Calculated properties

Crystal	Symmetry	System	Method	Remark	Result
3R-MoS2	-	N interstitial (N_i)	HSE06	-	r_min(N–S), charge state q = -1 1.65 Å
zinc-blende CdS	F-43m	N on S's site	DD-RSH-CAM	this charge state isn't settled	r_min(N–S), charge state q = +3 1.56 Å; N displacement from the ideal lattice site, charge state +3 1.05 Å; r_min(N–S), charge state q = +2 1.66 Å; N displacement from the ideal lattice site, charge state +2 1.29 Å; r_min(N–Cd), charge state q = 0 2.24 Å; N displacement from the ideal lattice site, charge state 0 0.11 Å